Simulation summary

Compound & Space group & Case & Functional & Remark & Result \\
\hline
tetragonal MoPd$_6$Zn & #123 & - & r2SCAN+rVV10 & - & formation energy -0.23 eV per atom \\
tetragonal SrPbN$_2$ & #122 & - & GLLB-SC & - & conduction-band effective mass 0.30 mₑ \\
In7Sb2 & P-31m & - & PET-OMat-S (machine-learned potential) & - & c$_{11}$ 45.27 GPa; c$_{12}$ 39.54 GPa; c$_{13}$ 29.04 GPa; c$_{33}$ 53.43 GPa; c$_{44}$ 1.91 GPa \\
tetragonal GePb$_3$ & #122 & - & r2SCAN meta-GGA & - & calculated density 7.858 g cm⁻³; mean nearest-neighbor separation 2.823 Å; a-axis lattice constant 6.670 Å; unit-cell parameter c 13.19 Å; mean distance between the lead site and the 4 closest atoms 2.922 Å \\
Lu3Zr & Pm-3m & on the lattice of Sc3Zr & r2SCAN meta-GGA & - & density of states within about 0.2 eV of the Fermi energy 1.144 states/eV per atom; average electron speed at the Fermi level 2.941 10⁵ m/s; direction-averaged Drude plasma frequency 3.478 eV; direction-averaged resistivity scaling figure of merit (ρ$_{0λ}$) 13.46 10⁻¹⁶ Ω m² \\
rhombohedral NaBrCl$_2$ & #166 & - & HISS & doubtful: it relaxed to a cell whose proportions differ from the given one's by over 8%; without LO-TO splitting & ω$_{max}$(Γ) 301 1/cm \\
AlB4N5 & R3m & +0.5% biaxial strain in the (0001) plane & r2SCAN meta-GGA & - & volume 6.8 Å^3/atom \\
ZrRh3B & Pm-3m & - & HSE06 hybrid DFT & - & volume 13.7 Å^3/atom \\
trigonal LaPtBiO$_6$ & #149 & - & DFT (PBEsol) & - & volume 14.5 Å^3/atom \\
MgCu4Sn & F-43m & +2% biaxial strain in the (001) plane, other dimensions held & PET-OMAD-S (machine-learned potential) & without LO-TO splitting & ω$_{max}$(Γ) 280 1/cm \\
orthorhombic InAl$_3$AsBi$_3$ & #38 & - & rev-vdW-DF2 & - & bulk modulus 41 GPa \\
trigonal BaMgPd$_2$Cd$_2$ & #164 & - & PET-OMAD-S (machine-learned potential) & - & volume 23.6 Å^3/atom \\
Hg5Se3Te2 & R3m & - & DFT (PBEsol) & - & bulk modulus 47 GPa \\
orthorhombic WMo$_2$VC$_4$ & #25 & - & r2SCAN meta-GGA & - & electron-phonon coupling constant λ 0.534; electron MFP at room temperature 5.311 nm \\
monoclinic CoAsO$_4$ & #12 & - & rVV10 & - & Voigt–Reuss–Hill shear modulus 52.88 GPa; isotropic Young's modulus in the Voigt–Reuss–Hill (VRH) scheme 129.9 GPa; ν$_H$ 0.228 \\
monoclinic Ba$_2$ZnO$_2$Cl$_2$ & #12 & - & HISS+SOC & - & conduction-band effective mass 0.45 mₑ \\